DFT results

compound, system, functional, remark, initial-state Zn 1s core-level binding energy shift relative to the Zn average in the defect-free film [eV], "Zn 1s binding energy shift in the initial-state approximation, relative to the same atom without the defect [eV]"
amorphous ternary oxide containing indium and zinc in a mole ratio of 1 to 5, "Zn atom (bonded to 4 O; 2.78 Å from the defect) at interstitial H (charge -1; as H on metal; nearest metals Zn at 1.7 Å, In at 1.9 Å, Zn at 2.7 Å, Zn at 2.8 Å and Zn at 3.0 Å)", DFT-r2SCAN, "not checked against measurements; a learned potential made the glass; usually not the lowest form at this charge; includes a lasting rearrangement of the glass; without the cell's charged background, about 0.2 eV higher per unit of positive charge; with the core hole its sign may differ", 0.08, 0.15